compound; space group; method; result
Sc3Pt2Mg; P4/mmm; r2SCAN+SOC; E_f -0.91 eV atom⁻¹
Sc4InAl; P-6m2; SOGGA11; mean atomic volume 23.7 Å³ per atom